Computed values

Task: estimate the vdW-DF2 result for SiH3 on an otherwise clean Rh(111) surface (coverage 1.01 per nm², reacted: split into SiH (on Rh) and 2 × H (on Rh), 2 Si-H bonds opened) (remark: the same calculation in r2SCAN+rVV10 missed its lab check).
Answer: energy of reactive adsorption from the gas phase, negative for exothermic adsorption -3.26 eV

Task: estimate the RPBE-D3//r2SCAN+rVV10 result for Hf(NMe2)4 adsorbed on amorphous HfO2 with 6.7 OH per nm² (coverage 0.84 per nm², reacted: HfC8H25N4 (with H from the surface, on Hf and O)) (remark: not checked against measurements; one small patch, and a learned potential made the glass; other products may be lower).
Answer: energy of reactive adsorption from the gas phase, negative for exothermic adsorption -2.56 eV

Q: What does HSE06-D3//r2SCAN+rVV10 give for SiF2 adsorbed on bare α-Al2O3(0001) (coverage 0.73 per nm², reacted: split into Si (on O) and 2 × F (on Al), 2 Si-F bonds opened) (remark: not checked against measurements; other products may be lower)?
A: The energy of reactive adsorption from the gas phase, negative for exothermic adsorption is -3.76 eV.

Task: estimate the HSE06-D3//r2SCAN+rVV10 result for H2S adsorbate on a bare silicon (100) substrate, p(2×2) buckled-dimer surface (coverage 0.85 per nm², reacted: split into SH (on Si) and H (on Si), 1 S-H bond opened) (remark: the same calculation in r2SCAN+rVV10 missed its lab check; other products may be lower).
Answer: energy of reactive adsorption from the gas phase, negative for exothermic adsorption -2.31 eV

Q: What does rev-vdW-DF2 give for BCl3 on an otherwise clean Ta(110) surface (coverage 0.81 per nm², reacted: split into BCl (on Ta) and 2 × Cl (on Ta), 2 B-Cl bonds opened) (remark: the same calculation in r2SCAN+rVV10 missed its lab check; other products may be lower)?
A: The energy of reactive adsorption from the gas phase, negative for exothermic adsorption is -4.85 eV.

Q: What does r2SCAN+rVV10 give for acetylacetone (enol) adsorbed on hydroxylated wurtzite ZnO(10-10), with 3.0 terminal OH, 3.0 bridging OH and 3.0 H2O per nm² (coverage 0.75 per nm², reacted: split into C5H7O2 (on Zn) and H (on O), 1 O-H bond opened) (remark: not checked against measurements; other products may be lower)?
A: The energy of reactive adsorption from the gas phase, negative for exothermic adsorption is -0.86 eV.

Q: What does vdW-DF2 give for O3 adsorption on TiN(111) carrying a complete O overlayer in the positions of the next N plane (coverage 1.08 per nm², reacted: split into O (on Ti) and O2 (on Ti), 1 O-O bond opened) (remark: not checked against measurements; an idealized termination; other products may be lower)?
A: The energy of reactive adsorption from the gas phase, negative for exothermic adsorption is -7.26 eV.

Task: estimate the RPBE-D3//r2SCAN+rVV10 result for HCl adsorbed on bare monoclinic ZrO2(-111) (coverage 0.75 per nm², reacted: split into Cl (on Zr) and H (on O), 1 Cl-H bond opened) (remark: not checked against measurements).
Answer: energy of reactive adsorption from the gas phase, negative for exothermic adsorption -1.69 eV